Within a mean-field microkinetic model on r²SCAN+rVV10//rev-vdW-DF2 (worse than guessing on published processes), thermal ALD of Ni on Ni(111) from NiCp2, then chd (doses: 10 Pa for 2 s then 100 Pa for 10 s, with 5 s purges, chd: 1,3-cyclohexadiene) (remark: this model missed its lab check; the model has no sink for the precursor's carbon, so any that stays limits growth; no sign that the precursor is stable; the window has gaps) is found to have a highest temperature of the ALD window, scanned from 50 to 400 °C of 125 °C.
Within a mean-field microkinetic model on optB88-vdW//rev-vdW-DF2 (worse than guessing on published processes), thermal ALD of Ir on Ir(211) from Ir(CH2CHCHCH2)Cp, then O3, then H2 (doses: 10 Pa for 2 s then 100 Pa for 10 s then 100 Pa for 10 s, with 5 s purges) (remark: this model missed its lab check; every site acts as a step edge in the model; the precursor already loosens a ligand as it lands; the model has no sink for the precursor's carbon, so any that stays limits growth; no sign that the precursor is stable; near this end, the outcome rests on a by-product's vapour pressure, which is very unsure) is found to have a highest temperature of the ALD window, scanned from 50 to 400 °C of 400 °C.